First-principles data

According to DFT-r2SCAN, Tm$_{2}$TeS$_{2}$ (space group Immm, No. 71) has an average volume per atom of 28.8 A^3/atom. At the DFT-PBE level, NaIrO3 (space group Fd-3m) shows an average volume per atom of 13.0 A^3/atom.